| Formula | Space group | Functional | Result |
|---|---|---|---|
| In₂CeLiCl₆ | C2/m, No. 12 | r²SCAN+U shifted to the HSE06 gap | long-wavelength index of refraction 1.83; ε_inf 3.36; refractive index at 589 nm 1.87; optical birefringence (λ → ∞) 0.022; birefringence value (Δn) at λ = 589 nm 0.023; Abbe number 32 |
| Rh₂MgGe | Fm3̄m, No. 225 | DFT-r2SCAN | single-crystal elastic constant C11 281 GPa; single-crystal elastic constant C12 133 GPa; single-crystal elastic constant C44 83.3 GPa |